1. bare NiAl(110), ordered monolayer of the phosphonic acid C18H39O3P (R-PO(OH)2 → RPO3H* + ½ H2, R = octadecyl), 3.46 molecules per nm², 2 per cell: optB88-vdW on rev-vdW-DF2 geometries (remark: this kind of calculation missed its lab check; such changes were mostly too negative; noisy by about 0.05 eV) overlayer-induced change in work function ΔW -1.72 eV
2. a regular As-As bond with added H near the interface of Al2O3 on As-terminated In0.5Ga0.5As(001), 1.2 Å into the In0.5Ga0.5As from interface 2, the lower As-terminated (001) face of In0.5Ga0.5As against Al2O3: HSE (remark: one site in one model; this method missed its lab check) a_iso (75As, atom with the most spin, q = 0) 113.8 MHz